{"compound": "orthorhombic NbVMo", "space_group": "No. 74", "method": "DFT (r2SCAN)", "average QTAIM charge of Nb [e]": 0.73, "average QTAIM charge of V [e]": 0.30, "average QTAIM charge of Mo [e]": -1.03}